rev-vdW-DF2 gives *Si3H8 → *SiH3SiH2 + *SiH3 on CoSi(100) (Co/Si-terminated, Si precoverage 13.7 nm⁻²) (surface cell area 1.17 nm²) (remark: this method missed its lab check on clean surfaces' barriers) a forward activation barrier from the adsorbed reactant of 0.95 eV, a reverse activation barrier from the separately adsorbed products of 2.17 eV and a transition-state energy relative to the gas-phase reactant of 0.37 eV.

DFT-PBEsol gives one Ta atom adsorbed on the Rh(111) slab with an applied equibiaxial tensile strain of 3% (remark: not checked against measurements) a lowest hopping diffusion barrier of 0.409 eV.

BEEF-vdW on rev-vdW-DF2 geometries predicts that an ordered monolayer of the amine C8H19N (R-NH2 → RNH2*, R = octyl) on clean Ir(111) single-crystal surface (molecules packed at 3.93 per nm², 1 to a cell) (remark: not checked against measurements) has a bare-substrate work function of 5.72 eV.

r2SCAN+rVV10 with HSE06 band edges gives Ru_Pb in B1 lead(II) selenide (remark: spin-orbit coupling matters here, and is left out; less sure for a partly filled d or f shell; a charge may not be stable; this method missed its lab check) a (+3/+2) thermodynamic transition level above the valence band edge of 0.02 eV, a (+3/+2) thermodynamic transition level below the conduction band edge of 0.70 eV, a (+2/+1) thermodynamic transition level above the valence band edge of 0.17 eV and a (+2/+1) thermodynamic transition level below the conduction band edge of 0.55 eV.

DFT-HSE06 gives Pd on Al's site in Ga7AlAs8 (F-43m) (an ordered alloy) (remark: a lower state may be missing) a lowest stable charge state of -2 e.

DFT-HSE06 predicts that interstitial O near the interface of amorphous HfO2 on amorphous InGaZn4O7 (1.0 Å into the amorphous InGaZn4O7 from interface 2, bonded to 2 O at charge +2, bonded to 2 Hf + 1 Zn at charge -2) (remark: one site in one model; the glass itself may hold the carrier; includes a wider rearrangement of the stack; the defect moves or rebonds away from this site; not converged with the cell's size; its depth differs with its charge; this method missed its lab check; includes rebonding) has a mass-weighted distortion ΔQ (0/-2) of 28.6 amu^½ Å.

RPBE on rescaled r2SCAN geometries gives a freestanding 1.68 nm (10-10) film of hexagonal Pd2Si (palladium silicide) (P-62m, no. 189) (21 atomic planes, both surfaces ending in Pd 0.34 Å above the adjacent Si plane as cut) a Fermi-level DOS per atom of 0.229 states/(eV atom).

BEEF-vdW on rev-vdW-DF2 geometries gives an ordered monolayer of the carboxylic acid C12H25NO2 (R-COOH → RCOO* + H*, R = 11-aminoundecyl, H* on a surface anion) on unpassivated (110) face of rutile-structured SnO2 (molecules packed at 4.66 per nm², 2 to a cell) (remark: not checked against measurements; sensitive to the slab's thickness; not every molecule is bonded to the surface; protons moved, so the layer isn't quite the equation's product) a per-molecule reaction energy ΔEr (from the uncoated surface and gaseous reactant, ΔEr < 0 favorable) of -2.23 eV.

DD-PBE0 on HSE06 geometries predicts that Tc_Zr in monoclinic zirconium dioxide (charge -1, spin 1, about C1 symmetry, nucleus: O with 2 Zr at 2.04 to 2.13 Å and 1 Tc at 2.10 Å, 2.1 Å from the atom with the most spin) has a ¹⁷O A_iso of 2.08 MHz, an anisotropic ¹⁷O hyperfine coupling constant b (A∥ = a + 2b) of -2.30 MHz, a ¹⁷O quadrupole coupling constant of -2.90 MHz and a Voronoi atomic spin population ρ of 0.035 electrons.

HSE06 + one-dimensional multiphonon theory predicts that the H_i-C_O complex in monoclinic gallium(III) oxide (O site, CN = 3 (Ga), d_avg = 1.91 Å, M = 1 μB (q = +2), 0 μB (q = +1), metastable at q = +1) (remark: it has rearranged away from the named sites; one charge is never the lowest (negative U); other routes probably dominate; such values missed their lab check badly, and real capture can be far faster) has a direct multiphonon electron capture cross-section at 300 K, charge state +2 of 8.3e-15 cm², a direct multiphonon electron capture cross-section at 150 K, charge state +2 of 1.5e-14 cm², a direct multiphonon electron capture cross-section at 450 K, charge state +2 of 5.7e-15 cm², an electron trapping coefficient at 300 K via direct multiphonon emission, trap charge state +2 prior to capture of 1.9e-07 cm³/s and an Eσ for electron capture near 300 K, initial charge state q = +2 of -0.02 eV.

r2SCAN+rVV10 gives the band of the Al-Cl stretch of Cl bonded to Al and Mo (mixed with the antisymmetric Mo-Cl stretch of Cl bonded to Al and Mo; Al-Mo stretch of Mo bonded to four Al and four Cl; 3 modes per cell) at the reacting site before the step MoCl4* → MoCl3* + Cl* (earlier: MoCl5 dissociates at its bond to Cl) on uncovered (111) face of aluminum (cell area 1.1 nm²) (remark: such values missed their lab check in r2SCAN+rVV10) an intensity-weighted mean harmonic frequency of 324 cm^-1.

DFT-r2SCAN predicts that an O atom (bonded to 1 In and 3 Zn; 3.18 Å from the defect) at interstitial H (charge -1; as a hydroxyl; nearest metals Zn at 2.3 Å, In at 2.5 Å, In at 2.7 Å, In at 2.8 Å and In at 2.9 Å) in In-Zn-O in the amorphous phase (In:Zn at. ratio 2:1) (remark: such values missed their lab check; a learned potential made the glass; it may ionize in a larger cell; metals trap two of the electrons, and in HSE06 such forms are almost never as stable as charge +1) has an electric quadrupole coupling constant C_Q of the O-17 nucleus of -2.40 MHz and a quadrupole asymmetry parameter η of 0.85.

HSE06 + one-dimensional multiphonon theory gives Ta_Hf in ordered Hf0.5Zr0.5O2 (Pc, no. 7) (total magnetic moment 1 μB for q = 0 and 2 μB for q = -1) (remark: such values missed their lab check badly, and real capture can be far faster) a direct multiphonon electron capture cross-section at 300 K, charge state 0 of 4.4e-15 cm², a direct multiphonon electron capture cross-section at 150 K, charge state 0 of 6.5e-15 cm², a direct multiphonon electron capture cross-section at 450 K, charge state 0 of 3.3e-15 cm², an electron trapping coefficient at 300 K via direct multiphonon emission, trap charge state 0 prior to capture of 3.8e-08 cm³/s and an Eσ for electron capture near 300 K, initial charge state q = 0 of -0.02 eV.

r2SCAN+rVV10 predicts that a w-AlN(0001) parallel-plate capacitor (RuAl(110) plates, shorted, V = 0) (8 cation planes thick, CsCl-type RuAl strained to fit the film, abrupt single-domain model, polarized from bottom to top, with one N moved from the film's outermost layer into the electrode at the bottom interface, one per 83 Å², neutral cell, planes counted from the interface that the polarization points away from) (remark: not checked against measurements; the electrode is strained by up to 6.2%) has a polar cation–anion off-centring along the film normal in cation layer 7 of 0.59 Å and a polar cation–anion off-centring along the film normal in cation layer 8 of 0.63 Å.

DD-RSH-CAM predicts that a vanadium-on-C substitution in orthorhombic Si2CN4 (silicon carbodiimide nitride) (Aea2, no. 41) (remark: not converged with the cell's size; less sure for a partly filled d or f shell; the carriers may be the host's own; a charge may not be stable; this method missed its lab check) has a (+2/+1) thermodynamic transition level above the valence band edge of 1.02 eV and a (+2/+1) thermodynamic transition level below the conduction band edge of 6.44 eV.

RPBE on r2SCAN geometries predicts that K diffusing by the vacancy mechanism in tetragonal IrO2 (iridium dioxide) (P42/mnm, no. 136) (substitutional on the Ir site, paired with V_Ir) (remark: not checked against measurements; a structure wasn't relaxed in its final electronic state; the host rearranges differently round the pair and the lone vacancy) has a solute–vacancy binding enthalpy at 0 K (positive when the pair is bound) of 0.54 eV.

LAK on r2SCAN geometries predicts that InSb:Si (F-43m, N_Si = 9.0×10²⁰ cm⁻³, 6.25% of Sb sites) (periodic doping, neutral charge state, lattice vectors held at pristine r2SCAN+rVV10 values, SOC off) (remark: not checked against measurements) has a valence band maximum relative to the Fermi level of 0.298 eV and a depth of the Fermi level below the CBM of 0.646 eV.

B3LYP-D4/C-PCM with no outer waters gives the [WO(C7H4O3)(OH)2(H2O)] species in an aqueous medium (distorted octahedral, singlet, ligand bound by 1 carboxyl O and 1 phenolic O; ligand, in any protonation state: salicylate) an O–H bond length for the most positively charged H of 0.972 Å, a zero-point energy correction of 399.5 kJ mol⁻¹ and a tungsten coordination number (CN) of 6.

HSE06 on r2SCAN geometries gives an O atom (bonded to 1 In and 3 Zn; 2.66 Å from the defect) at interstitial H (charge +1; as a hydroxyl; nearest metals Ga at 2.4 Å, Zn at 2.5 Å, In at 2.6 Å, In at 3.1 Å and Zn at 3.1 Å) in a-InGaZnO4 model prepared by cooling at 3 K/ps (remark: such values missed their lab check; a learned potential made the glass) an electric quadrupole coupling constant C_Q of the O-17 nucleus of 3.28 MHz.

ωB97M-V/SMD//B3LYP-D4 gives the splitting of the silicon–hydrogen bond of Si(OSiH3)(SiH3)2–H (a cluster mimicking the native oxide film on silicon) by NH2O⁻ in water (explicit solvation by 3 further H2O, 1 mol dm⁻³ etchant, by an associative mechanism) (remark: this method missed its lab check) a gas-phase electronic term ΔE‡_gas of the Gibbs energy of activation at 25 °C of 128.8 kJ mol⁻¹, a continuum solvation component of the Gibbs free energy barrier at 25 °C of -46.3 kJ mol⁻¹, a zero-point component ΔE_ZPE of the Gibbs activation energy at 25 °C of -14.2 kJ mol⁻¹, a thermal enthalpy contribution to ΔG‡ at 25 °C of -1.9 kJ mol⁻¹ and a contribution of the entropy of activation to ΔG‡ at 25 °C (−TΔS‡) of 6.4 kJ mol⁻¹.

DFT-PBEsol predicts that a (01-12)-oriented surface of hexagonal Co (cobalt) (P63/mmc, no. 194) (16.0 Å thick slab, relaxed (1×1) surface, cleaved between atomic layers 0.97 Å apart, Co atom 0.43 Å below the topmost atom) has an atomic displacement along the outward surface normal from the bulk-truncated position of -0.06 Å, a lateral displacement relative to the bulk-terminated position of 0.01 Å, a net Bader charge of 0.02 e, a nearest-neighbor Co-Co distance of 2.38 Å and an atomic moment μat of 1.84 Bohr magnetons.

DFT-r2SCAN predicts that Ta at the Σ9 (111)/(-1-15)[1-10] asymmetric tilt grain boundary in fcc Cu (one solute atom per 1.00 nm²) (remark: not checked against measurements) has a surface segregation energy from a substitutional site in bulk Cu, solute left at its as-cleaved site (negative if bound) of 0.44 eV.

DFT-r2SCAN predicts that an O atom (bonded to 3 Ga; to 2 Ga and 1 Zn without the defect; 3.98 Å from the defect) at an O vacancy (charge +2; the missing O was bonded to 2 Ga and 1 Zn; nearest metals Zn at 1.6 Å, Ga at 2.2 Å, Ga at 2.6 Å, Zn at 3.2 Å and Ga at 3.3 Å) in Ga-Zn-O in the amorphous phase (Ga:Zn at. ratio 1:1) (remark: such values missed their lab check; a learned potential made the glass; includes a lasting rearrangement of the glass) has an electric quadrupole coupling constant C_Q of the O-17 nucleus of 4.80 MHz and a quadrupole asymmetry parameter η of 0.17.

ωB97X-D3(BJ) gives the encounter complex for gas-phase conversion of CuI and SiH2Cl2 into CuH and SiHCl2I by ligand exchange (singlet spin state) a Cu–I distance (bond broken in the reaction) of 2.37 Å, a Mayer bond order of the Cu–I bond broken in the reaction of 1.03, a Si–H distance (bond broken in the reaction) of 1.47 Å, a Mayer bond order of the Si–H bond broken in the reaction of 0.95, a Cu-H internuclear distance for the bond formed in going from reactants to products of 3.03 Å and a copper-hydrogen bond order from Mayer analysis for the bond that the reaction forms of 0.00.